Computed values

r2SCAN and r2SCAN+rVV10 gives Ag2InAlTe4 in I-4 an ordinary index of refraction n_o (E ⊥ c) of 2.924 and a n (E ∥ c) of 2.925.

r²SCAN gives Hf7TiO16 in P1 a refractive index n for polarisation along θ = 3° from z, φ = 144° from x of 2.195, a refractive index n for polarisation along θ = 87° from z, φ = −49° from x of 2.214 and a refractive index n for polarisation along θ = 89° from z, φ = 41° from x of 2.257.